formula & space group & method & remark & highest optical phonon frequency at Γ [cm⁻¹] \\
\hline
Cd2HgS5Zn2 & R3m & PET-MAD-S 1.6 (machine-learned potential) & without LO-TO splitting & 336 \\
MgO6Zn5 & P31m & MACE-MPA-0+D3(BJ) (machine-learned potential) & without LO-TO splitting & 525 \\
NbSi4W & Cmmm & GGA-PBE & without LO-TO splitting & 389 \\
InGa4P3As2 & R3m & GGA-PBE & without LO-TO splitting & 354 \\